Interstitial Fe in wurtzite GaN (space group P63mc) (charge +1, spin 3/2, about C3v symmetry, nucleus: N with 4 Ga at 1.94 to 2.09 Å and 1 Fe at 2.11 Å, 2.11 Å from the atom with the most spin, mean of 3 alike) was studied in HSE06, where its a_iso(¹⁴N) equals 3.93 MHz, its ¹⁴N dipolar HFCC A_dip (A∥ = A_iso + 2A_dip) equals 0.42 MHz, its C_Q(¹⁴N) equals 0.43 MHz, its asymmetry parameter η equals 0.53, its spin density integrated over the atom's Voronoi cell equals 0.030 electrons and its integrated s spin density inside the atomic PAW sphere equals 0.004 electrons. Within PBEsol on HSE06 geometries, a defect pair of the aluminum vacancy and boron at the aluminum position in AlN (aluminium nitride) (charge -2, spin 1/2, about C1 symmetry, nucleus: N with 1 B at 1.68 Å and 3 Al at 1.92 to 1.94 Å, 2.5 Å from the atom with the most spin) is found to have an a_iso(¹⁴N) of 13.7 MHz, a ¹⁴N dipolar HFCC A_dip (A∥ = A_iso + 2A_dip) of 4.14 MHz, a C_Q(¹⁴N) of 1.43 MHz and a spin density integrated over the atom's Voronoi cell of 0.080 electrons. Within r2SCAN on HSE06 geometries, a nitrogen interstitial in β-trisilicon tetranitride (charge 0, spin 1/2, about Cs symmetry, nucleus: N with 3 Si at 1.71 to 1.74 Å, 3.7 Å from the atom with the most spin, mean of 2 alike) (remark: in a test radical the isotropic part was over 25% off the all-electron value) is found to have an a_iso(¹⁴N) of 5.84 MHz and a ¹⁴N dipolar HFCC A_dip (A∥ = A_iso + 2A_dip) of 1.40 MHz. Zn on Si's site in Si2N2O (space group Cmc21) (charge -1, spin 1/2, about C1 symmetry, nucleus: N with 3 Si at 1.72 to 1.73 Å, 2.72 Å from the atom with the most spin) was studied in PBEsol on HSE06 geometries, where its a_iso(¹⁴N) equals 0.78 MHz, its ¹⁴N dipolar HFCC A_dip (A∥ = A_iso + 2A_dip) equals 2.81 MHz, its C_Q(¹⁴N) equals -1.73 MHz and its spin density integrated over the atom's Voronoi cell equals 0.054 electrons.